crystal, symmetry, method, G [GPa], Young's modulus E [GPa]
CeN, Fm-3m, r2SCAN, 80, 196